With r2SCAN, we obtain for In3Sr in P6_3/mmc, hexagonal (nonmagnetic calculation) a V/N of 29 A^3/atom.

Calculations on Ga3Mn2 in P4/m, tetragonal with r2SCAN yield a modulus of elasticity in shear of 58 GPa and an E-modulus of 144 GPa.